compound & space group & case & theory & remark & result & lab value \\
\hline
YPd6Ga & P4/mmm & - & MACE-MPA-0 (machine-learned potential) & - & formation energy from the elements -0.66 eV per atom & - \\
BeZnS2 & P-4m2 & -3% biaxial strain in the (001) plane & GGA-PBEsol & - & mean atomic volume 16.0 Å³ per atom & - \\
ordered PdTeI$_{1.5}$Br$_{0.5}$ & Pm & - & GGA-PBEsol & doubtful: it includes the strain energy of another functional's geometry & PdTeI$_{2}$–PdTeBr$_{2}$ mixing energy (P21/m endmembers as reference) 10.10 meV/atom & - \\
TiO2(B) & C2/m & +1% uniaxial strain along [010] & SCAN0 & - & computed smallest direct gap 5.637 eV & unstrained TiO2 (anatase, I41/amd): smallest direct gap 3.5 eV \\
intermetallic CoRh & Amm2 & - & HSE & doubtful & mean atomic volume 13.3 Å³ per atom & - \\
Ba2CuAu & R3m & - & HSE & - & D(E) averaged from about 0.2 eV below to about 0.2 eV above E$_{F}$ 0.528 states/eV per atom; average Fermi velocity 4.292 10⁵ m/s & - \\
ordered Hg$_{0.4}$Zn$_{0.6}$S$_{0.2}$Se$_{0.8}$ & R3m & (11$\bar{2}$0) biaxial strain, ε = +3.6% & PET-OMAD-S (machine-learned potential) & without LO-TO splitting & highest Γ-point phonon frequency 282 cm^-1 & - \\
BaSrAg2P2 & P-3m1 & -3.6% biaxial strain in the (0001) plane, other dimensions held & PET-MAD-S 1.6 (machine-learned potential) & - & lowest zone-centre optic mode frequency (negative when imaginary) 85.34 cm^-1 & - \\
H6S2IBr & R3m & - & rVV10 & - & mean atomic volume 16.8 Å³ per atom & - \\
intermetallic Nb$_{3}$ZnPt$_{4}$ & I4/mmm & - & GGA-PBEsol & - & D(E) averaged from about 0.4 eV below to about 0.4 eV above E$_{F}$ 0.666 states/eV per atom; G$_{H}$ 106.1 GPa; Young's modulus (Voigt–Reuss–Hill average) 277.5 GPa; highest Γ-point phonon frequency of the simulation cell 243.4 cm^-1; NbPt–ZnPt mixing energy (P4/mmm endmembers as reference) 126.0 meV/atom; Poisson's ratio (Voigt–Reuss–Hill average) 0.308 & - \\
TaNbInC & P-6m2 & - & HSE & - & formation energy from the elements -0.55 eV per atom & - \\
ordered MgScMo$_{0.5}$W$_{0.5}$O$_{4}$ & C2/m & - & HISS & not the ground state & lowest zone-centre optic mode frequency (negative when imaginary) -143.2 cm^-1 & - \\